| Compound | Case | Functional | Remark | Result |
|---|---|---|---|---|
| adsorbate-free Rh(111) | Cl atom (bonded to Nb, and to Rh of the surface; one of 2 alike) of intact adsorbed NbCl5, at a coverage of 1.01/nm² | r²SCAN ΔSCF on r²SCAN+rVV10 geometries | not checked against measurements; at best metastable, as a reacted form is lower | chemical shift ΔEb of the Cl 2p3/2 photoelectron line against NbCl5 vapour (Cl on Nb, 2.27 Å from its non-hydrogen neighbour) once the substrate's work function before adsorption is added -2.40 eV; initial-state part of the Cl 2p3/2 shift (relative to Cl bonded to Nb in gaseous NbCl5, 2.27 Å from its heavy neighbour, after adding the adsorbate-free surface's work function) 0.11 eV; final-state (screening) part of the Cl 2p3/2 shift (relative to Cl bonded to Nb in gaseous NbCl5, 2.27 Å from its heavy neighbour, after adding the adsorbate-free surface's work function) -2.51 eV |
| hydroxylated α-Al2O3(0001), with 15.3 bridging OH per nm² | surface O atom (bonded to 2 Al, and to Al of the adsorbate; accepting an H bond from O; level with the adsorbate-free surface's top heavy atom; one of 2 alike) beside the adsorbed product of the step O-H* + O-AlEt2* → (O)2AlEt* + C2H6 (earlier: AlEt3 monomer binds at O-H and loses Et as C2H6), coverage 0.73 per nm² | r²SCAN on r²SCAN+rVV10 geometries | the product may have lower forms | Bader charge on O in the ground state -1.65 e; final-state Bader charge of O, including the core-hole charge -0.93 e; difference between the highest and lowest initial-state O 1s shifts of like atoms 0.08 eV |
| surface dissociation step SiCl2CH3* + * → SiClCH3* + Cl* on Co/Si-terminated CoSi(100) | - | harmonic transition-state theory on optB88-vdW//rev-vdW-DF2 | the same calculation in rev-vdW-DF2 missed its lab check on barriers | log10 kf(200 °C) in s⁻¹ 11.1; log10 kf(300 °C) in s⁻¹ 11.5; log10 kf(400 °C) in s⁻¹ 11.7; common logarithm of the rate constant of the back reaction in s⁻¹ per site, at 300 °C and unit coverages 13.1 |
| amorphous InGaZnO4 (cooled at 3 K/ps) | O vacancy (charge +1; the missing O was bonded to 2 In, 1 Ga and 1 Zn; nearest metals Ga at 1.6 Å, Zn at 2.0 Å, In at 2.1 Å, In at 2.5 Å and Zn at 3.3 Å) | HSE06 on r²SCAN geometries | not checked against measurements; a learned potential made the glass; this form is never the stable one in HSE06 | overall ESR hyperfine broadening from In, Ga and H nuclei (standard deviation σ) 51.0 mT; root-mean-square width of the entire electron spin resonance spectrum arising from indium, gallium and hydrogen hyperfine interactions (neglecting the nucleus that broadens it most) 23.1 mT; normalized participation ratio of the spin density (~170-atom cell) 0.065 |